Simulation summary

At the DFT (r2SCAN) level, a random solid solution of Mo0.25Fe0.75 [No. 229] shows a volume of 12.7 Å³/atom.

At the r2SCAN with HSE06 band edges level, Si_Sb in RhBa4SbO8 [No. 65] (remark: further charges may be stable) shows a unpaired electrons (charge 0) of 1 and a unpaired electrons (charge -1) of 0.00.

According to DD-RSH-CAM, O vacancy in Y2Mo4O15 [P21/c] (site 4e at 0.28 0.65 0.08) (remark: further charges may be stable) has a transition level above valence band (+2/+1) of 4.29 eV and a transition level below conduction band (+2/+1) of 2.33 eV.

At the DFT (r2SCAN) level, the (0 0 1) surface of Sc7Ge2Te2 [No. 44] (Te-terminated, with 2 Sc beneath) shows a work function of 3.58 eV.